Simulation summary

According to TM, a sheet of WSTe has an electron affinity of 3.79 eV. According to r²SCAN+SOC, the Bi(Se) defect (site 1 of 4) in Sn3GeSe4 (space group Pm) (substitution level 1/16) has a theoretical widest gap near the Fermi level of 0.489 eV and a theoretical gap between filled and empty levels of 0.000 eV.